Computed values

When the (20-21) surface of V3Co3GaGe2 (space group P-62m) is calculated with DFT-r2SCAN, the surface energy is 1.94 J/m².
When a (11-20) slab of FeGa2Al6 (space group No. 189) is calculated with DFT-r2SCAN, the surface energy is 1.12 J/m².
When a (213) slab of Cr5B3 (space group No. 140) (no spin) is calculated with DFT-r2SCAN, the surface energy is 3.44 J/m².
When the (110) surface of Co2TiIn (space group P4/mmm) is calculated with DFT-r2SCAN, the surface energy is 1.79 J/m².
We ran DFT-PBEsol on a (001) slab of Fe4Be3Si (space group No. 140) and found that its surface energy is 2.66 J/m².
We ran DFT-r2SCAN on a (111) slab of Ti4CrMnInSb (space group No. 25) and found that its surface energy is 1.51 J/m².
We ran r2SCAN+U on a (310) slab of Ni2GeO4 (nickel orthogermanate) (space group No. 227) and found that its surface energy is 1.95 J/m².
We ran DFT-r2SCAN on the (001) surface of LaMoN3 (space group Ama2) and found that its surface energy is 0.80 J/m².